DFT results

When gaseous PH(iPr) (name: hydrido(isopropyl)phosphorus) is calculated with ωB97M-V without VV10//ωB97X-D3(BJ) (remark: not checked against measurements), the mean static electronic polarizability is 9.90 Å³.